Calculated properties

Crystal, Case, Theory, Remark, "Fermi level above EV at which the stable charge state changes between +1 and 0, for a hydrostatic volume change of -1.5% [eV]", "Fermi level above EV at which the stable charge state changes between +1 and 0, for a hydrostatic volume change of +1.5% [eV]", Thermodynamic transition level ε(+1/0) relative to the valence band maximum under -2% biaxial strain in the (001) plane [eV], (+1/0) charge transition level above the VBM at -1% strain under uniaxial stress along [100] [eV], (+1/0) charge transition level above the VBM at +1% strain under uniaxial stress along [100] [eV]
monoclinic gallium oxide, "Cd_Ga defect, in its lowest form at each charge", HSE06, the supercell may bias an open shell's anisotropy; not checked against measurements, 0.585, 0.537, 0.635, 0.587, 0.526